First-principles data

Q: What does r2SCAN ΔSCF on r2SCAN+rVV10 geometries give for a surface Hf atom (bonded to 6 O, and to Cl of the adsorbate; 1.6 Å below the adsorbate-free surface's top heavy atom; one of 2 alike) beside the adsorbed product of the step O-H* + Si(nPr)Cl3 → O-Si(nPr)Cl2* + HCl on hydroxylated monoclinic HfO2(-111), with 2.3 terminal OH and 2.3 bridging OH per nm² (coverage 0.76 per nm²) (remark: its lab check passed, but had no case like this; its calibration, in a metal, may not carry over; the product may have lower forms; less sure for a transition metal in a compound)?
A: The Hf 4f7/2 XPS peak position on a binding-energy scale zeroed at the adsorbate-free surface's vacuum level and calibrated with one measured line is 21.55 eV.